Simulation summary

Task: estimate the DD-r2SCANH result for vacancy-ordered double perovskite HfCs2Br6.
Answer: calculated band gap 6.0 eV

Q: What does HSE12s give for SnCuPTe (R3m) (on the lattice of CuSnAsTe)?
A: The calculated band gap is 0.0 eV.

Q: What does M06-HF give for Cd2KCsSPo2 (Cm)?
A: The calculated band gap is 6.6 eV.

Task: estimate the HSE06 result for ordered Al2S2Te0.5Se0.5 (Imm2).
Answer: calculated band gap 3.5 eV

Task: estimate the r2SCAN result for CuBa2O3 (Immm) (+1.5% biaxial strain in the (001) plane, other dimensions held).
Answer: calculated band gap 0.0 eV

Q: What does MS2 give for Li2RbSbBr6 (R-3)?
A: The calculated band gap is 3.1 eV.

Q: What does GW (G0W0 from HSE06) give for AuYSe2 (R-3m)?
A: The calculated band gap is 2.9 eV.

Task: estimate the HSE06 result for Ga2Al2P3N (P3m1).
Answer: calculated band gap 0.2 eV